Calculated properties

| compound | symmetry | system | method | remark | result |
|---|---|---|---|---|---|
| V3CrSe8 | R-3m | S substituting for Se (next to 1 Cr and 2 V), 1 in 16 | HISS | - | M_tot per cell 11.78 μB; largest local magnetic moment (spin contribution) 3.056 μB |
| Co4NiIn5 | P4/mmm | (110) surface, 6.5 Å film | GGA-PBEsol | - | E_vac − E_F 4.60 eV |
| CaCu₂P₂ | I4/mmm, No. 139 | neutral vacancy on the Cu sublattice (V(Cu)), 25-atom supercell | r²SCAN | - | average nearest-neighbor outward relaxation at the defect site -0.018 Å; largest displacement of a host atom 0.072 Å |
| TaW3S4Se4 | Pm | - | rVV10 | - | density of states within about 0.4 eV of the Fermi energy 0.309 states/eV per atom |
| PdPtSn | P31m | - | GAM | - | density of states within about 0.4 eV of the Fermi energy 0.248 states/eV per atom |
| VSe₂ | - | As replacing Se (As(Se)) in a sheet, 1/24 substitution | LDA | doubtful | E_vac − E_F 5.75 eV |
| CsRb₃Ir₂Cl₂Br₁₀ | Pmm2, No. 25 | - | LDA | - | density of states within about 0.4 eV of the Fermi energy 0.844 states/eV per atom |
| BaCu₂Se₂ (001) | Pnma, No. 62 | 5.3-Å-thick slab | HSE | - | conduction band minimum below the vacuum level 2.54 eV |
| Ga3Al2P2As3 | C2 | Fe substituting for Ga (next to 3 As and 1 P), 1 in 9 | r2SCAN+rVV10 | doubtful: it includes the strain energy of another functional's geometry | substitutional energy 1.70 eV |
| Ru₂RhAl₃ | P3̄m1, No. 164 | - | LDA | doubtful: it includes the strain energy of another functional's geometry | formation energy from the elements -0.80 eV per atom |
| Bi2O3 | Pbcn | (010) surface, 5.2 Å film | r2SCAN+D4 | doubtful: it includes the strain energy of another functional's geometry | surface formation energy 0.37 J/m^2 |
| BaCu2Te2 | Pnma | (010) surface, 4.4 Å film | LDA | - | conduction band minimum below the vacuum level 2.56 eV |
| Ni3GeSe4 | I-42m | neutral Se-on-Ge antisite, 32-atom cell, from the pure elements | GGA-PBEsol | - | formation energy E_f 1.05 eV |
| Ag8Ge | I4/mmm | (100) surface, 12.9 Å film | r2SCAN+SOC | doubtful: it includes the strain energy of another functional's geometry | surface formation energy 1.02 J/m^2 |
| InGa₃N₂As₂ (010) | Cm, No. 8 | 5.4-Å-thick slab | r²SCAN | - | surface formation energy 0.23 J/m^2 |
| OsRuFe₂P₄ | Pm, No. 6 | - | GGA-PBEsol | - | formation energy from the elements -0.62 eV per atom |
| VIr₃In₂ | P4/mmm, No. 123 | - | LDA | doubtful: it includes the strain energy of another functional's geometry | formation energy from the elements -0.22 eV per atom |
| In4Ga3N7 | R3m | - | HSE | - | calculated largest E_g near the Fermi energy 1.002 eV; calculated E_gap (HOMO-LUMO) 1.002 eV |
| FeNiTi₂O₆ | R3, No. 146 | - | N12-SX | - | net magnetization 0.60 Bohr magnetons per atom |
| PtTa₂Se₆ | - | Mo replacing Ta (Mo(Ta)) in a sheet, 1/6 substitution | r2SCAN-L | - | substitutional energy 1.38 eV |
| LaYAsSb (112̄0) | R3m, No. 160 | 8.6-Å-thick slab | HSE | - | calculated minimum vertical band gap 0.761 eV |
| ZrRuIrAl (110) | F4̄3m, No. 216 | 4.4-Å-thick slab | HSEsol | doubtful: it includes the strain energy of another functional's geometry | surface formation energy 2.56 J/m^2 |
| NiCuZnAl | P4mm | - | WC | - | density of states within about 0.4 eV of the Fermi energy 0.348 states/eV per atom |
| AcAuAsH | P3m1 | neutral Au interstitial, 32-atom cell, from the pure elements | SevenNet-0 (machine-learned potential) | - | formation energy E_f 1.32 eV |